Crystal  Symmetry  Case  Functional  Remark  Smallest-magnitude principal value of the ²⁹Si hyperfine tensor [MHz]  ²⁹Si principal hyperfine coupling constant (intermediate in magnitude) [MHz]  Largest-magnitude principal component of A(²⁹Si) [MHz]
4H-SiC  P63mc  Al on Si's site next to B on C's site, 4H polytype, charge +1, spin 1/2, on the hexagonal site of Si and the quasi-cubic site of C, about Cs symmetry, nucleus: Si with 3 C at 1.86 to 1.90 Å and 1 B at 1.96 Å, 1.96 Å from the atom with the most spin, mean of 2 alike  HSE06  this charge is never the stable one; probably depends on the cell's size; the isotropic part lacks core polarization  -2.22  20.7  21.7